{"compound": "Nb at the Ru/TiN coincidence phase boundary, (0001) plane of Ru against the Ti-terminated (111) plane of TiN", "system": "solute at its lowest-energy site, one per 1.01 nm², with TiN strained 0.3% and 0.3% to fit a 16:13 surface-cell match at 13.9° rotation", "method": "DFT-r2SCAN", "remark": "an idealized interface, with no sites tried inside the TiN", "nearest Ru neighbor distance of the Nb solute [Å]": 2.61, "net Bader charge of the Nb solute [e]": 1.32, "Hirshfeld magnetic moment of the Nb solute [Bohr magnetons]": 0.00, "atomic volume of the Nb solute (Voronoi) [Å^3]": 14.1}